trigonal ordered Si$_{0.5}$Ge$_{0.5}$ [P3m1, No. 156], Sb atom occupying a Ge lattice site (next to 4 Si), sublattice concentration 1/16 by GGA-PBE -> lattice constant a 3.995 Å, lattice constant c 12.99 Å, mean distance from the doped site to its 4 nearest neighbours 2.601 Å, change in volume per atom 1.786 %
CsTlIBr2 [P4/mmm] by LDA (remark: doubtful: the cell and its end members may not have kept one structure) -> energy of mixing from CsTlBr3 and CsTlI3 in the Pm-3m structure 4.010 meV/atom
MoS$_2$, P atom occupying a S lattice site in a sheet, 7.14% P-doped by GGA-PBEsol -> height between the outermost atoms 3.114 Å, mean distance from the doped site to its 3 nearest neighbours 2.400 Å, change in area per atom 0.858 %
tetragonal Al$_3$Rh(110) [P4/mmm, No. 123], 8.1 Å thick by GGA-PBE -> work function 4.52 eV
Sr2Pd3AuGe4 [C222] by vdW-DF-cx -> density of states within about 0.4 eV of the Fermi level 0.491 states/eV per atom
Nb2V2CN3 [Cm] by r²SCAN (remark: doubtful: it includes the strain energy of another functional's geometry) -> energy of formation -1.02 eV per atom
orthorhombic NiCo$_3$Si$_8$ [Cmmm, No. 65], neutral missing Co atom (site 2 of 2), relative to the pure elements, supercell of 24 atoms by GGA-PBE -> defect formation energy 2.66 eV
orthorhombic BaCsI$_3$(010) [Pnma, No. 62], 7.9 Å thick by r²SCAN -> mean distance to the nearest neighbour 3.465 Å, distance between the film's outermost nuclei 6.563 Å, shortest distance between two atoms 3.295 Å
TiVS4 [P2/m], sheet, 1 layer by LDA -> density of states within about 0.2 eV of the Fermi level 0.590 states/eV per atom
rhombohedral WMoVTaO$_{11}$ [R3m, No. 160] by LDA -> mean electron mass 0.68 electron masses
Ge8S4Te3Se [Cm] by revPBE (remark: doubtful: it includes the strain energy of another functional's geometry) -> energy of formation -0.10 eV per atom
orthorhombic Au$_2$AgCuLi$_4$O$_4$ [Fmm2, No. 42] by PBE0 -> calculated band gap 2.88 eV
beta-SnF$_2$(001), 16.3 Å thick by GGA-PBEsol -> electron affinity 2.33 eV
Rh2O3 [R-3c], (0001) surface, 9.3 Å film by GGA-PBE -> surface energy 1.19 J/m²
hexagonal AlAg(11-20) [P-6m2, No. 187], 5.8 Å thick by EAM (force field) -> surface energy 1.11 J/m²
Hf2SnS6, sheet by HSE06 -> calculated widest gap near the Fermi level 1.990 eV, calculated gap between filled and empty levels 1.990 eV